DFT results

With LAK, we obtain for Pd2Al (space group Pnma) (r2SCAN structure, axes b < a < c) a ρ₀λ product along a (constant mean free path approximation) of 18.7 ×10⁻¹⁶ Ω m², a resistivity–mean free path product for transport along b, constant-λ approximation of 10.9 ×10⁻¹⁶ Ω m², a ρλ along the c axis at constant λ of 10.7 ×10⁻¹⁶ Ω m² and a resistivity-mean free path product ρλ in the constant-λ approximation (from the orientationally averaged conductivity) of 12.6 ×10⁻¹⁶ Ω m².
Calculations on CrB-type YSi (space group Cmcm) (r2SCAN structure, axes c < a < b) with r2SCAN with spin–orbit coupling yield a ρ₀λ product along a (constant mean free path approximation) of 58.7 ×10⁻¹⁶ Ω m², a resistivity–mean free path product for transport along b, constant-λ approximation of 33.4 ×10⁻¹⁶ Ω m², a ρλ along the c axis at constant λ of 8.21 ×10⁻¹⁶ Ω m² and a resistivity-mean free path product ρλ in the constant-λ approximation (from the orientationally averaged conductivity) of 17.8 ×10⁻¹⁶ Ω m².
With LAK, we obtain for LaIr5 (space group P6/mmm) (r2SCAN structure) a ρ₀λ product along a (constant mean free path approximation) of 9.58 ×10⁻¹⁶ Ω m², a ρλ along the c axis at constant λ of 5.69 ×10⁻¹⁶ Ω m² and a resistivity-mean free path product ρλ in the constant-λ approximation (from the orientationally averaged conductivity) of 7.80 ×10⁻¹⁶ Ω m².
Calculations on Li2MgPb (space group Fm-3m) (r2SCAN structure) with r2SCAN with spin–orbit coupling yield a ρ₀λ figure of merit in the constant-mean-free-path approximation of 20.0 ×10⁻¹⁶ Ω m².
With DFT (r2SCAN), we obtain for TiOsP (space group P-62m) (r2SCAN structure) a ρ₀λ product along a (constant mean free path approximation) of 27.5 ×10⁻¹⁶ Ω m², a ρλ along the c axis at constant λ of 8.01 ×10⁻¹⁶ Ω m² and a resistivity-mean free path product ρλ in the constant-λ approximation (from the orientationally averaged conductivity) of 15.2 ×10⁻¹⁶ Ω m².
With hybrid DFT (HSE06), we obtain for Lu5Si3C (space group P63/mcm) (r2SCAN structure) a ρ₀λ product along a (constant mean free path approximation) of 53.7 ×10⁻¹⁶ Ω m², a ρλ along the c axis at constant λ of 14.9 ×10⁻¹⁶ Ω m² and a resistivity-mean free path product ρλ in the constant-λ approximation (from the orientationally averaged conductivity) of 28.8 ×10⁻¹⁶ Ω m².
With DFT-PBEsol, we obtain for BaRhGe3 (space group I4mm) (r2SCAN structure) a ρ₀λ product along a (constant mean free path approximation) of 22.4 ×10⁻¹⁶ Ω m², a ρλ along the c axis at constant λ of 16.7 ×10⁻¹⁶ Ω m² and a resistivity-mean free path product ρλ in the constant-λ approximation (from the orientationally averaged conductivity) of 20.1 ×10⁻¹⁶ Ω m².
With DFT-PBEsol, we obtain for Ba2Bi3 (space group Immm) (r2SCAN structure, axes a < b < c) (remark: without dispersion, so weakly bound layers or chains may lie too far apart) a ρ₀λ product along a (constant mean free path approximation) of 36.4 ×10⁻¹⁶ Ω m², a resistivity–mean free path product for transport along b, constant-λ approximation of 12.6 ×10⁻¹⁶ Ω m², a ρλ along the c axis at constant λ of 155 ×10⁻¹⁶ Ω m² and a resistivity-mean free path product ρλ in the constant-λ approximation (from the orientationally averaged conductivity) of 26.5 ×10⁻¹⁶ Ω m².
With DFT-PBEsol, we obtain for MgCu2-type BaPt2 (r2SCAN structure) a ρ₀λ figure of merit in the constant-mean-free-path approximation of 17.6 ×10⁻¹⁶ Ω m².
Calculations on K3Au5Pb (space group Imma) (r2SCAN structure, axes a < c < b) with LAK yield a ρ₀λ product along a (constant mean free path approximation) of 24.5 ×10⁻¹⁶ Ω m², a resistivity–mean free path product for transport along b, constant-λ approximation of 84.3 ×10⁻¹⁶ Ω m², a ρλ along the c axis at constant λ of 58.2 ×10⁻¹⁶ Ω m² and a resistivity-mean free path product ρλ in the constant-λ approximation (from the orientationally averaged conductivity) of 42.9 ×10⁻¹⁶ Ω m².
With DFT (r2SCAN), we obtain for D022 Al3Ti (r2SCAN structure) a ρ₀λ product along a (constant mean free path approximation) of 14.0 ×10⁻¹⁶ Ω m², a ρλ along the c axis at constant λ of 15.1 ×10⁻¹⁶ Ω m² and a resistivity-mean free path product ρλ in the constant-λ approximation (from the orientationally averaged conductivity) of 14.3 ×10⁻¹⁶ Ω m².
Calculations on TiP-type HfAs (space group P63/mmc) (r2SCAN structure) with hybrid DFT (HSE06) yield a ρ₀λ product along a (constant mean free path approximation) of 24.9 ×10⁻¹⁶ Ω m², a ρλ along the c axis at constant λ of 40.5 ×10⁻¹⁶ Ω m² and a resistivity-mean free path product ρλ in the constant-λ approximation (from the orientationally averaged conductivity) of 28.5 ×10⁻¹⁶ Ω m².
With DFT (r2SCAN), we obtain for La3Pd4Si4 (space group Immm) (r2SCAN structure, axes a < b < c) a ρ₀λ product along a (constant mean free path approximation) of 12.9 ×10⁻¹⁶ Ω m², a resistivity–mean free path product for transport along b, constant-λ approximation of 15.7 ×10⁻¹⁶ Ω m², a ρλ along the c axis at constant λ of 27.3 ×10⁻¹⁶ Ω m² and a resistivity-mean free path product ρλ in the constant-λ approximation (from the orientationally averaged conductivity) of 16.9 ×10⁻¹⁶ Ω m².
Calculations on Ca6Cu2Sn7 (space group C2/m) (r2SCAN structure, axes b < c < a) with r2SCAN with spin–orbit coupling yield a resistivity-mean free path product ρλ in the constant-λ approximation (from the orientationally averaged conductivity) of 31.4 ×10⁻¹⁶ Ω m².
Calculations on Pd3Be (space group Cmcm) (r2SCAN structure, axes a < c < b) with LAK yield a ρ₀λ product along a (constant mean free path approximation) of 9.78 ×10⁻¹⁶ Ω m², a resistivity–mean free path product for transport along b, constant-λ approximation of 12.3 ×10⁻¹⁶ Ω m², a ρλ along the c axis at constant λ of 14.7 ×10⁻¹⁶ Ω m² and a resistivity-mean free path product ρλ in the constant-λ approximation (from the orientationally averaged conductivity) of 11.9 ×10⁻¹⁶ Ω m².
With LAK, we obtain for Ni2TiIn (space group Fm-3m) (r2SCAN structure) (remark: the lattice has imaginary phonons at 295 K in one or more functionals) a ρ₀λ figure of merit in the constant-mean-free-path approximation of 10.5 ×10⁻¹⁶ Ω m².
With r2SCAN with spin–orbit coupling, we obtain for LaRh3 (space group P63/mmc) (r2SCAN structure) a ρ₀λ product along a (constant mean free path approximation) of 13.0 ×10⁻¹⁶ Ω m², a ρλ along the c axis at constant λ of 17.2 ×10⁻¹⁶ Ω m² and a resistivity-mean free path product ρλ in the constant-λ approximation (from the orientationally averaged conductivity) of 14.2 ×10⁻¹⁶ Ω m².
With DFT-PBEsol, we obtain for MgNi2Sn (space group Fm-3m) (remark: not checked against measurements) a ρ₀λ figure of merit in the constant-mean-free-path approximation of 8.13 ×10⁻¹⁶ Ω m².
Calculations on Ti3O (space group P312) (r2SCAN structure) with hybrid DFT (HSE06) yield a ρ₀λ product along a (constant mean free path approximation) of 46.2 ×10⁻¹⁶ Ω m², a ρλ along the c axis at constant λ of 26.4 ×10⁻¹⁶ Ω m² and a resistivity-mean free path product ρλ in the constant-λ approximation (from the orientationally averaged conductivity) of 37.0 ×10⁻¹⁶ Ω m².
Calculations on Ag2ScAl (space group Fm-3m) with TASK (remark: not checked against measurements) yield a ρ₀λ figure of merit in the constant-mean-free-path approximation of 14.0 ×10⁻¹⁶ Ω m².
With DFT-PBEsol, we obtain for 1T-TiSe2 (space group P-3m1) (r2SCAN structure) (remark: without dispersion, so weakly bound layers or chains may lie too far apart; it has a gap, or nearly one, in some functional, so may be no metal; the lattice has imaginary phonons at 295 K in one or more functionals) a ρ₀λ product along a (constant mean free path approximation) of 38.0 ×10⁻¹⁶ Ω m², a ρλ along the c axis at constant λ of 227 ×10⁻¹⁶ Ω m² and a resistivity-mean free path product ρλ in the constant-λ approximation (from the orientationally averaged conductivity) of 52.6 ×10⁻¹⁶ Ω m².
With LAK, we obtain for AlB2-type VB2 (space group P6/mmm) (remark: not checked against measurements) a ρ₀λ product along a (constant mean free path approximation) of 7.86 ×10⁻¹⁶ Ω m², a ρλ along the c axis at constant λ of 6.12 ×10⁻¹⁶ Ω m² and a direction-averaged ρ₀λ product (constant mean free path approximation) of 7.18 ×10⁻¹⁶ Ω m².
Calculations on CsCl-type TiFe (r2SCAN structure) with DFT (r2SCAN) yield a ρ₀λ figure of merit in the constant-mean-free-path approximation of 21.7 ×10⁻¹⁶ Ω m².
With LAK, we obtain for ScGe2 (space group Cmcm) (remark: not checked against measurements) a ρ₀λ product along a (constant mean free path approximation) of 12.9 ×10⁻¹⁶ Ω m², a resistivity–mean free path product for transport along b, constant-λ approximation of 19.3 ×10⁻¹⁶ Ω m², a ρλ along the c axis at constant λ of 9.74 ×10⁻¹⁶ Ω m² and a direction-averaged ρ₀λ product (constant mean free path approximation) of 12.9 ×10⁻¹⁶ Ω m².